DFT results

* Ba3N2 [P-3m1]: r2SCAN+rVV10 absorption cross section per unit volume of a small sphere in water from 400 to 700 nm 17 μm²/μm³, absorption cross section per unit volume of a small sphere in water from 700 to 1350 nm 10 μm²/μm³
* tetragonal Ag-Zn-In compound Ag4ZnIn [P4/mmm, no. 123]: DFT-r2SCAN density of states at the Fermi level 0.25 per eV per atom
* hexagonal calcium lanthanum palladium phosphide CaLaPd2P2 [P63/mmc, no. 194]: DFT-r2SCAN mean energy of the filled phosphorus 3p states measured from the Fermi level -2.99 eV
* hexagonal Hf-Pd-Zn compound Hf3Pd2Zn3 [P-62m, no. 189]: DFT-r2SCAN average Bader volume per Hf atom 14.8 Å3, average Bader volume per Pd atom 21.4 Å3, average Bader volume per Zn atom 18.5 Å3